## amorphous HfO2 on amorphous InGaZnO4, O atom (bonded to 3 Ga at 1.88 to 2.00 Å; 2.9 Å from the defect's centre; 4.8 Å into the amorphous InGaZnO4 from the interface) at an O vacancy (charge 0; 6.5 Å into the amorphous InGaZnO4 from the interface) in a stack
r²SCAN ΔSCF on HSE06 geometries results
remark: atoms' shifts narrowly missed their lab check; one small model of the interface
core-level O 1s binding-energy shift (relative to the same atom without the defect): -0.38 eV